Computed values

| crystal | space group | method | result |
|---|---|---|---|
| La2Pd9Al16 | Immm | DFT-r2SCAN | mean Bader basin volume (La) 22.1 Å³; mean Bader basin volume (Pd) 29.4 Å³; mean Bader basin volume (Al) 9.2 Å³ |
| Pb2MnReO6 | I4mm | r2SCAN+U | mean Bader basin volume (Pb) 21.1 Å³; mean Bader basin volume (Mn) 10.3 Å³; mean Bader basin volume (Re) 9.5 Å³; mean Bader basin volume (O) 12.9 Å³ |